Calculated properties

r²SCAN+rVV10 run on bare (110)-oriented Mo, band of the symmetric Mo-F stretch of F bonded to three Mo (3 modes per cell) at the reacting site after the step WF4* → WF3* + F* (earlier: WF6 dissociates at its bond to F, then the fragment gives F to the face), 1.1 nm² cell (remark: not checked against measurements; the product may have lower forms) finished: infrared intensity I⊥ (per cell, field perpendicular to the surface plane) = 8.2 km/mol